First-principles data

Hf2TiPt3Zn3(021) surface (#63) by DFT-PBEsol => surface formation energy 1.98 J m⁻²
RuGa2Al (#136) by DFT-HSE06 => calculated band gap Eg 0.55 eV